We ran r²SCAN on Ag2MgGeO4 [#82] and found that its enthalpy of formation is -1.48 eV/atom.
We ran r²SCAN on Sr5(PO4)3Cl [P63/m] and found that its enthalpy of formation is -3.17 eV/atom.
When Sc5Al3 [#193] is calculated with r²SCAN, the enthalpy of formation is -0.34 eV/atom.
When Cr2SnF7 [#3] is calculated with r²SCAN, the enthalpy of formation is -2.77 eV/atom.
When AgBiCu23As7S32 [#8] is calculated with r2SCANh, the enthalpy of formation is -0.30 eV/atom.
When CsKIn2F6 [#7] is calculated with r2SCAN+rVV10, the enthalpy of formation is -2.77 eV/atom.
When BaLaCuTe3 [#62] is calculated with r²SCAN, the enthalpy of formation is -1.54 eV/atom.
We ran r2SCAN+U+rVV10 on Co3Si4O10Cl2 [#12] and found that its enthalpy of formation is -2.38 eV/atom.
We ran r2SCAN+rVV10 on RbBaTaO4 [#129] and found that its enthalpy of formation is -3.02 eV/atom.
When Mn2FePt5 [#123] is calculated with r²SCAN, the enthalpy of formation is -0.52 eV/atom.
We ran r²SCAN on K2Sn2O3 [C2/m] and found that its enthalpy of formation is -1.59 eV/atom.
When Ca3TeSe2 [#71] is calculated with r2SCAN+rVV10, the enthalpy of formation is -2.17 eV/atom.